First-principles data

1. Ti solute atom at the Σ3 (111) symmetric tilt grain boundary about [1-10] in fcc Cu, optimal segregation site, A = 0.66 nm² per solute atom: DFT (r2SCAN) shortest Ti-Cu distance from the solute 2.56 Å, QTAIM charge of the Ti solute 1.39 e, V_Voronoi of the Ti solute 12.0 Å³